With r2SCAN+rVV10, we obtain for Cmcm SnSe(010) on F-43m AlSb(110) a work of separation of 0.423 J/m², a shortest distance across of 2.46 Å and an interface dipole of -1.18 eV.

With r2SCAN+rVV10, we obtain for vanadium(110) [Im-3m] grown on molybdenum diselenide (0001) [P6_3/mmc] (remark: this method failed a lab check: work of separation) a work of separation of 1.76 J/m².

With r2SCAN+rVV10, we obtain for lanthanum oxide (0001) [P-3m1] grown on Sr3As4(010) [Fdd2] a work of separation of 0.726 J/m², a shortest distance across of 2.34 Å and an interface dipole of 0.00124 eV.

With HSE06 with spin-orbit coupling where it matters, averaged at 300 K, over all directions, we obtain for MgCd2S3 in Cmc2_1, #36 a mean hole mass in HSE06 of 1.54 mₑ.